Simulation summary

the reaction Rh(C2H4)2(Cp)* → Rh(cyclo[CCHCHCHCH])(C2H4)2* + H* on Rh(100) was studied in harmonic transition-state theory on RPBE//rev-vdW-DF2 (remark: the barrier may be far too high, as the path may not begin at the reactant's lowest pose), where its log10 of the reaction probability per collision from the gas (300 °C) equals -2.7.
the reaction Ru(cod)(CO)3* → Ru(CO)3* + cod* on Ru(0001) precovered with 10.1 H per nm² (1.59 nm² cell, cod: 1,5-cyclooctadiene) was studied in harmonic transition-state theory on rev-vdW-DF2 (remark: this method missed its lab check on clean surfaces' barriers; the search may have missed a lower arrangement of the layer; only an estimate, as no saddle converged; may be too fast, as any rise to the separated fragments isn't counted), where its log10 of the reaction probability per collision from the gas (300 °C, if the layer doesn't block it) equals 0.0.
the reaction MoHCp(CO)3* → MoHCp(CO)2* + CO* on Mo(110) precovered with 11.4 O per nm² (supercell area of 1.75 nm²) was studied in harmonic transition-state theory on rev-vdW-DF2 (remark: this method missed its lab check on clean surfaces' barriers; the layer has a lower arrangement that the search missed; may be too fast, as any rise to the separated fragments isn't counted), where its log10 of the reaction probability per collision from the gas (300 °C, if the layer doesn't block it) equals 0.0.
NH$_{3}$* → NH$_{2}$* + H* on Ir(111) precovered with 1.9 CH$_{2}$CHCH$_{2}$/nm² (supercell area of 1.03 nm²) was studied in harmonic transition-state theory on RPBE//rev-vdW-DF2 (remark: any barrier to entering the layer is left out), where its log10 of the reaction probability per collision from the gas (300 °C, if the layer doesn't block it) equals -9.4.